First-principles data

## polar Pca2₁ phase of HfO2 with 6.25 cat.% Gd and compensating vacancies on 1.56% of O sites, clamped to the polar phase's (001) plane at +3% biaxial strain, in its own lowest orientation, one quasi-random Hf30Gd2O63 cell
DFT (LDA) results
remark: not checked against measurements
energy referenced to the polar Pca21 film: -24.9 meV per formula unit

## TiF4 adsorbed on Al-terminated γ-TiAl(110) precovered with 17.5 Al per nm², 1.37 nm² cell
rev-vdW-DF2 results
remark: this method missed its lab check on clean surfaces
adsorption energy E_ads (negative = bound): -1.60 eV
change in adsorption energy relative to the clean surface (positive = weaker binding): 0.90 eV

## gas-phase dissociation MnCp(CO)2(PF3) → MnCp(CO)(PF3) + CO
B2GP-PLYP-D3(BJ)//ωB97X-D3(BJ) results
remark: not checked against measurements; the double hybrid and the other functionals disagree; a ground state's spin is unsure; spin-contaminated
bond dissociation energy at 0 K: 3.43 eV

## an O vacancy with added 2 F near the interface of monoclinic HfO2(001) on amorphous SiO2, 5.9 Å into the monoclinic HfO2 from interface 1
DFT-HSE06 results
remark: one site in one model; its depth differs with its charge; this method missed its lab check
a_iso (177Hf, atom with the most spin, q = -1): -12.8 MHz

## orthorhombic (Pca2_1) Hf0.5Zr0.5O2(001) ferroelectric capacitor with W(110) electrodes at zero bias, 8 cation planes thick, ordered alloy, bcc W strained to fit the film, abrupt single-domain model, polarization counted from cubic fluorite, with Nb in place of the metal of the electrode's first plane at its top interface, at the bottom electrode
LDA on r²SCAN+rVV10 geometries results
remark: the same calculation in r2SCAN+rVV10 missed its lab check; includes any change in the interface's bonding
ΔΦ_B for electrons (P away from electrode − P toward electrode): -0.52 eV

## reaction Rh(acac)(cod)* → Rh(cyclo[CH2CH2CHCHCH2CHCHCH])(acac)* + H* on Rh(111) precovered with 4.5 C2H5 per nm², 1.57 nm² cell, acac: acetylacetonate, cod: 1,5-cyclooctadiene
harmonic transition-state theory on optB88-vdW//rev-vdW-DF2 results
remark: the same calculation in rev-vdW-DF2 missed its lab check on clean surfaces' barriers; may be too fast, as any rise to the separated fragments isn't counted
base-10 logarithm of the forward reaction rate constant in s⁻¹ at 200 °C: 4.1
base-10 logarithm of the forward reaction rate constant in s⁻¹ at 300 °C: 5.6
base-10 logarithm of the forward reaction rate constant in s⁻¹ at 400 °C: 6.7

## hydroxylated monoclinic HfO2(-111), with 2.3 terminal OH and 2.3 bridging OH per nm², O atom (bonded to C and Ti, and to Hf of the surface; one of 3 alike) of intact adsorbed Ti(OMe)4, coverage 0.76 per nm²
r²SCAN ΔSCF on r²SCAN+rVV10 geometries results
remark: its lab check passed, but had no case like this; a bond of the surface opens
O 1s BE (vs. E_vac of the adsorbate-free surface, one-point calibration to experiment): 537.39 eV
O 1s core-level shift with respect to the substrate line: 2.18 eV
initial-state part of BE(O 1s) − BE(substrate O 1s): 1.58 eV
ΔBE_final(O 1s) vs. substrate peak: 0.60 eV

## Ir(CH2CCH2)(CO)3* → Ir(CO)3* + CH2CCH2* on CH3C/Ir(111) (CH3C precoverage = 6.2 nm⁻²), 1.61 nm² cell
optB88-vdW//rev-vdW-DF2 results
remark: the same calculation in rev-vdW-DF2 missed its lab check on clean surfaces' barriers; the clean surface's cell may differ in width
transition-state destabilisation relative to the clean surface, both energies referenced to the gas (positive = less stable): 1.38 eV